First-principles data

Task: estimate the PET-OMat-S (machine-learned potential) result for W2Rh3Zn in P4/mmm.
Answer: elastic constant C44 142.8 GPa, Poisson's ratio (Hill average) 0.284, longitudinal speed of sound in a polycrystal 5.237 km/s, transverse speed of sound in a polycrystal 2.874 km/s and elastic Debye temperature 390.4 K

Q: What does PBEsol give for ScInS2 in R3m?
A: The elastic constant C44 is 23.03 GPa, the Poisson's ratio (Hill average) is 0.264, the longitudinal speed of sound in a polycrystal is 4.598 km/s, the transverse speed of sound in a polycrystal is 2.603 km/s and the elastic Debye temperature is 309.6 K.

Task: estimate the PBEsol result for ScAgCuSn in F-43m.
Answer: elastic constant C44 53.56 GPa and Poisson's ratio (Hill average) 0.383

Q: What does PET-OMat-S (machine-learned potential) give for Cu8Al in I4/mmm?
A: The elastic constant C44 is 76.88 GPa, the Poisson's ratio (Hill average) is 0.339, the longitudinal speed of sound in a polycrystal is 4.980 km/s, the transverse speed of sound in a polycrystal is 2.458 km/s and the elastic Debye temperature is 358.2 K.

Q: What does PET-OMat-S (machine-learned potential) give for GePb2C2Sn in P3m1?
A: The elastic constant C44 is 2.92 GPa and the Poisson's ratio (Hill average) is 0.384.

Q: What does MACE-MPA-0 (machine-learned potential) give for TaNi2Cu in P4/mmm (remark: doubtful: the cell is unstable against strain in DFT)?
A: The elastic constant C44 is 81.07 GPa and the Poisson's ratio (Hill average) is 0.408.

Task: estimate the PET-MAD-S 1.6 (machine-learned potential) result for KNa2VO4 in I-42m.
Answer: elastic constant C44 21.23 GPa, Poisson's ratio (Hill average) 0.309, longitudinal speed of sound in a polycrystal 5.124 km/s, transverse speed of sound in a polycrystal 2.692 km/s and elastic Debye temperature 364.4 K

Q: What does LDA give for Tl2SeBr6 in I4/m?
A: The elastic constant C44 is 5.49 GPa, the Poisson's ratio (Hill average) is 0.383, the longitudinal speed of sound in a polycrystal is 2.403 km/s, the transverse speed of sound in a polycrystal is 1.046 km/s and the elastic Debye temperature is 115.2 K.

Q: What does PBEsol give for InBiSe2 in R3m?
A: The elastic constant C44 is 16.48 GPa, the Poisson's ratio (Hill average) is 0.312, the longitudinal speed of sound in a polycrystal is 2.817 km/s, the transverse speed of sound in a polycrystal is 1.473 km/s and the elastic Debye temperature is 161.1 K.

Task: estimate the MACE-MPA-0 (machine-learned potential) result for ZrVC2 in P63/mmc (remark: doubtful: it relaxed to a cell whose proportions differ from the given one's by over 8%).
Answer: elastic constant C44 174.8 GPa, Poisson's ratio (Hill average) 0.272, longitudinal speed of sound in a polycrystal 8.719 km/s, transverse speed of sound in a polycrystal 4.878 km/s and elastic Debye temperature 731.0 K

Task: estimate the PBEsol result for CuInGe in F-43m.
Answer: elastic constant C44 3.43 GPa, Poisson's ratio (Hill average) 0.483, longitudinal speed of sound in a polycrystal 3.229 km/s, transverse speed of sound in a polycrystal 0.578 km/s and elastic Debye temperature 73.00 K

Q: What does PET-OMAD-S+D3(BJ) (machine-learned potential) give for MgCd3SeTe3 in P3m1?
A: The elastic constant C44 is 9.55 GPa, the Poisson's ratio (Hill average) is 0.384, the longitudinal speed of sound in a polycrystal is 3.322 km/s, the transverse speed of sound in a polycrystal is 1.442 km/s and the elastic Debye temperature is 153.9 K.

Q: What does PET-MAD-S 1.6 (machine-learned potential) give for HfZrCTe in P63mc?
A: The elastic constant C44 is 104.6 GPa, the Poisson's ratio (Hill average) is 0.210, the longitudinal speed of sound in a polycrystal is 5.276 km/s, the transverse speed of sound in a polycrystal is 3.198 km/s and the elastic Debye temperature is 403.1 K.

Task: estimate the PET-MAD-S 1.6 (machine-learned potential) result for SrIn2PbCl6 in R3.
Answer: elastic constant C44 4.79 GPa, Poisson's ratio (Hill average) 0.393, longitudinal speed of sound in a polycrystal 2.407 km/s, transverse speed of sound in a polycrystal 1.011 km/s and elastic Debye temperature 105.3 K

Q: What does PBEsol give for SrGa2P2 in P63/mmc?
A: The elastic constant C44 is 46.64 GPa, the Poisson's ratio (Hill average) is 0.215, the longitudinal speed of sound in a polycrystal is 5.402 km/s, the transverse speed of sound in a polycrystal is 3.255 km/s and the elastic Debye temperature is 383.0 K.

Q: What does MACE-MPA-0 (machine-learned potential) give for Mg3Ru in P63/mmc?
A: The elastic constant C44 is 29.58 GPa, the Poisson's ratio (Hill average) is 0.330, the longitudinal speed of sound in a polycrystal is 5.173 km/s, the transverse speed of sound in a polycrystal is 2.604 km/s and the elastic Debye temperature is 334.9 K.

Q: What does PET-OMAD-S (machine-learned potential) give for SrCu2SiS4 in I-42m?
A: The elastic constant C44 is 25.27 GPa, the Poisson's ratio (Hill average) is 0.345, the longitudinal speed of sound in a polycrystal is 4.752 km/s, the transverse speed of sound in a polycrystal is 2.311 km/s and the elastic Debye temperature is 288.9 K.

Task: estimate the PET-OMat-S (machine-learned potential) result for Mg2HgZn2Se5 in R3m.
Answer: elastic constant C44 15.14 GPa, Poisson's ratio (Hill average) 0.333, longitudinal speed of sound in a polycrystal 3.824 km/s, transverse speed of sound in a polycrystal 1.915 km/s and elastic Debye temperature 214.9 K

Task: estimate the PET-OMat-S+D3(BJ) (machine-learned potential) result for Na2RbRhCl6 in R3.
Answer: elastic constant C44 11.99 GPa, Poisson's ratio (Hill average) 0.296, longitudinal speed of sound in a polycrystal 3.206 km/s, transverse speed of sound in a polycrystal 1.725 km/s and elastic Debye temperature 193.5 K

Q: What does SevenNet-l3i5 (machine-learned potential) give for Ti2PdIn in P4/mmm?
A: The elastic constant C44 is 49.84 GPa, the Poisson's ratio (Hill average) is 0.393, the longitudinal speed of sound in a polycrystal is 4.693 km/s, the transverse speed of sound in a polycrystal is 1.970 km/s and the elastic Debye temperature is 255.4 K.

Q: What does PET-MAD-S 1.6 (machine-learned potential) give for MgCd2Zn2Te5 in R3m?
A: The elastic constant C44 is 12.24 GPa, the Poisson's ratio (Hill average) is 0.328, the longitudinal speed of sound in a polycrystal is 3.411 km/s, the transverse speed of sound in a polycrystal is 1.727 km/s and the elastic Debye temperature is 181.3 K.

Task: estimate the SevenNet-0 (machine-learned potential) result for CoNiSn4 in P4/mmm.
Answer: elastic constant C44 16.59 GPa, Poisson's ratio (Hill average) 0.388, longitudinal speed of sound in a polycrystal 3.772 km/s, transverse speed of sound in a polycrystal 1.611 km/s and elastic Debye temperature 198.2 K

Q: What does PET-OMat-S (machine-learned potential) give for SrPtCuZn in R3m?
A: The elastic constant C44 is 12.30 GPa, the Poisson's ratio (Hill average) is 0.306, the longitudinal speed of sound in a polycrystal is 3.269 km/s, the transverse speed of sound in a polycrystal is 1.727 km/s and the elastic Debye temperature is 204.7 K.

Q: What does MACE-MPA-0 (machine-learned potential) give for YIrGa5 in P4/mmm?
A: The elastic constant C44 is 53.40 GPa, the Poisson's ratio (Hill average) is 0.259, the longitudinal speed of sound in a polycrystal is 4.334 km/s, the transverse speed of sound in a polycrystal is 2.472 km/s and the elastic Debye temperature is 307.7 K.